Simulation summary

reconstructed m-HfO₂(001) (initially bare) with 2.8 O→S substitutions per nm², recoil ejection of HfS from the surface, kick along the outward normal to the group HfS as a whole with ligands that it shared with its neighbours, which has 4 Hf-O, 1 Hf-S and 1 S-Hf bonds to the surface and whose Hf lies 1.16 Å below the highest atom, 1.06 nm² cell at 0 K by RPBE on r2SCAN geometries (remark: not checked against measurements) → rigid separation energy of neutral HfS from the surface (no atoms relaxed) 16.83 eV
dimerized Si(100) (2×1) carrying 3.4 I atoms/nm² on former H sites of an adlayer of one H per dimer atom, recoil ejection of SiI from the surface, kick along the outward normal to the group SiI as a whole, which has 3 Si-Si bonds to the surface and whose Si lies 2.27 Å below the highest atom, 1.18 nm² cell at 0 K by HSE06 on r2SCAN geometries (remark: the same calculation in r2SCAN missed its lab check on differences between elements' cohesive energies) → rigid separation energy of neutral SiI from the surface (no atoms relaxed) 6.48 eV
F/W(110) at a coverage of 1.2 atoms/nm², recoil ejection of WF from the surface, kick along the outward normal to the group WF as a whole with ligands that it shared with its neighbours, which has 10 W-W and 1 F-W bonds to the surface and whose W lies 1.62 Å below the highest atom, 0.85 nm² cell at 0 K by r2SCAN+rVV10 on r2SCAN geometries (remark: the same calculation in r2SCAN missed its lab check on differences between elements' cohesive energies) → rigid separation energy of neutral WF from the surface (no atoms relaxed) 10.70 eV